Within HSE06+D3(BJ), LuO3Sc (space group R-3c) is found to have a theoretical lowest direct bandgap of 4.751 eV.

Te5Zn (space group Pmna) (lattice fixed to that of CdTe5) was studied in DFT (PBEsol), where its nearest-neighbor distance averaged over all atoms equals 2.998 Å and its mean bond length between the Zn site and its 6 nearest neighbours equals 3.035 Å.